Computed values

(112̄0) CGeSiSn surface in P3m1, 3.7 Å thick by PBE+D3 -> computed energy band gap 0.76 eV
LuMg₈Rb₂Sb₈Y in C2/m by HSE06@PBE -> computed energy band gap 0.81 eV